Calculated properties

Compound, Symmetry, Theory, Mean bond length at the N site for 4-fold coordination [Å]
orthorhombic InGaAsN, "I212121, no. 24", DFT (PBEsol), 2.093